Q: What does DD-r2SCAN give for a nearest-neighbor Lu_Hf–Ti_Hf pair in m-hafnium dioxide (lowest-energy configuration for each charge state) (remark: the supercell may bias an open shell's anisotropy; not checked against measurements)?
A: The lowest principal value of the elastic dipole (positive if it expands the crystal) (charge +1, Fermi level at the valence band top) is -1.8 eV, the middle principal value of the elastic dipole (positive if it expands the crystal) (charge +1, Fermi level at the valence band top) is -0.2 eV and the highest principal value of the elastic dipole (positive if it expands the crystal) (charge +1, Fermi level at the valence band top) is 3.1 eV.

Q: What does HSE06 give for a nearest-neighbor Hf_Al–V_Al pair in theta-aluminium oxide (C2/m) (lowest-energy configuration for each charge state) (remark: not checked against measurements)?
A: The lowest principal value of the elastic dipole (positive if it expands the crystal) (charge -2, Fermi level at the valence band top) is -18.2 eV, the middle principal value of the elastic dipole (positive if it expands the crystal) (charge -2, Fermi level at the valence band top) is 15.3 eV and the highest principal value of the elastic dipole (positive if it expands the crystal) (charge -2, Fermi level at the valence band top) is 20.3 eV.

Q: What does DD-r2SCAN give for S on N's site next to a vacancy of N in wurtzite AlN (P63mc) (in its lowest form at each charge) (remark: not checked against measurements)?
A: The lowest principal value of the elastic dipole (positive if it expands the crystal) (charge +1, Fermi level at the valence band top) is 9.2 eV, the middle principal value of the elastic dipole (positive if it expands the crystal) (charge +1, Fermi level at the valence band top) is 15.0 eV and the highest principal value of the elastic dipole (positive if it expands the crystal) (charge +1, Fermi level at the valence band top) is 23.8 eV.

Q: What does HSE06 give for a nearest-neighbor N_O–N_O pair in argutite (germanium oxide) (lowest-energy configuration for each charge state) (remark: not checked against measurements)?
A: The lowest principal value of the elastic dipole (positive if it expands the crystal) (charge +2, Fermi level at the valence band top) is 12.8 eV, the middle principal value of the elastic dipole (positive if it expands the crystal) (charge +2, Fermi level at the valence band top) is 17.4 eV and the highest principal value of the elastic dipole (positive if it expands the crystal) (charge +2, Fermi level at the valence band top) is 26.7 eV.

Task: estimate the r2SCAN result for a nearest-neighbor Y_Hf–V_O pair in hafnium zirconate (Pc) (atomically ordered alloy, global-minimum geometry for each charge state q) (remark: not checked against measurements).
Answer: lowest principal value of the elastic dipole (positive if it expands the crystal) (charge +1, Fermi level at the valence band top) 4.6 eV, middle principal value of the elastic dipole (positive if it expands the crystal) (charge +1, Fermi level at the valence band top) 7.3 eV and highest principal value of the elastic dipole (positive if it expands the crystal) (charge +1, Fermi level at the valence band top) 10.8 eV

Task: estimate the HSE06 result for a nearest-neighbor Zr_La–V_O pair in hexagonal lanthanum(III) oxide (lowest-energy configuration for each charge state) (remark: not checked against measurements).
Answer: lowest principal value of the elastic dipole (positive if it expands the crystal) (charge +3, Fermi level at the valence band top) -6.5 eV, middle principal value of the elastic dipole (positive if it expands the crystal) (charge +3, Fermi level at the valence band top) -6.3 eV and highest principal value of the elastic dipole (positive if it expands the crystal) (charge +3, Fermi level at the valence band top) 1.8 eV

Q: What does DD-r2SCAN give for a nearest-neighbor Ga_Zr–Ga_Zr pair in monoclinic zirconium oxide (P21/c) (lowest-energy configuration for each charge state) (remark: not checked against measurements)?
A: The lowest principal value of the elastic dipole (positive if it expands the crystal) (charge 0) is -9.9 eV, the middle principal value of the elastic dipole (positive if it expands the crystal) (charge 0) is -7.4 eV and the highest principal value of the elastic dipole (positive if it expands the crystal) (charge 0) is 3.8 eV.

Task: estimate the HSE06 result for a nearest-neighbor C_O–Ge_Si pair in quartz (silicon dioxide) (P3221) (lowest-energy configuration for each charge state) (remark: not checked against measurements).
Answer: lowest principal value of the elastic dipole (positive if it expands the crystal) (charge -2, Fermi level at the valence band top) -2.8 eV, middle principal value of the elastic dipole (positive if it expands the crystal) (charge -2, Fermi level at the valence band top) 1.7 eV and highest principal value of the elastic dipole (positive if it expands the crystal) (charge -2, Fermi level at the valence band top) 6.0 eV

Task: estimate the DD-r2SCAN result for Nb on Ga's site in zinc-blende GaAs (F-43m) (in its lowest form at each charge).
Answer: lowest principal value of the elastic dipole (positive if it expands the crystal) (charge +1, Fermi level at the valence band top) 3.9 eV, middle principal value of the elastic dipole (positive if it expands the crystal) (charge +1, Fermi level at the valence band top) 3.9 eV and highest principal value of the elastic dipole (positive if it expands the crystal) (charge +1, Fermi level at the valence band top) 5.5 eV

Q: What does HSE06 give for a vanadium atom occupying an Al lattice site in rhombohedral lanthanum aluminum oxide (lowest-energy configuration for each charge state) (remark: rough, as the host's stress is far from linear; not checked against measurements)?
A: The lowest principal value of the elastic dipole (positive if it expands the crystal) (charge +2, Fermi level at the valence band top) is 2.7 eV, the middle principal value of the elastic dipole (positive if it expands the crystal) (charge +2, Fermi level at the valence band top) is 2.7 eV and the highest principal value of the elastic dipole (positive if it expands the crystal) (charge +2, Fermi level at the valence band top) is 3.0 eV.

Q: What does DD-r2SCAN give for F on C's site next to Ti on Si's site in 4H-SiC (P63mc) (in its lowest form at each charge) (remark: not checked against measurements)?
A: The lowest principal value of the elastic dipole (positive if it expands the crystal) (charge +3, Fermi level at the valence band top) is 0.2 eV, the middle principal value of the elastic dipole (positive if it expands the crystal) (charge +3, Fermi level at the valence band top) is 16.0 eV and the highest principal value of the elastic dipole (positive if it expands the crystal) (charge +3, Fermi level at the valence band top) is 18.5 eV.

Q: What does HSE06 give for a nearest-neighbor Cl_O–Zn_Cu pair in cuprite (dicopper oxide) (lowest-energy configuration for each charge state) (remark: the supercell may bias an open shell's anisotropy; not checked against measurements)?
A: The lowest principal value of the elastic dipole (positive if it expands the crystal) (charge +1, Fermi level at the valence band top) is 13.7 eV, the middle principal value of the elastic dipole (positive if it expands the crystal) (charge +1, Fermi level at the valence band top) is 15.0 eV and the highest principal value of the elastic dipole (positive if it expands the crystal) (charge +1, Fermi level at the valence band top) is 17.1 eV.